Simulation summary

Crystal, Symmetry, Case, Method, Result, experiment
ordered AlSb0.75P0.25, "P-43m, #215", -, GW (G0W0@PBE), calculated energy gap 1.42 eV, -
InB3Al2N6, "Cm, #8", -, PET-MAD-S 1.6 (machine-learned potential), lowest zone-center optical phonon frequency (negative if imaginary) 133.9 cm-1, -
zincblende InAs, -, "+2% biaxial strain parallel to (001), zero out-of-plane strain", DFT (PBE), calculated energy gap 0.00 eV, "unstrained InAs (cubic, F-43m): band gap 0.35 eV (293 K)"
VSnS4, "P3m1, #156", -1.5% (0001) biaxial strain, hybrid DFT (HSE06), largest atomic spin magnetic moment 1.286 μB, -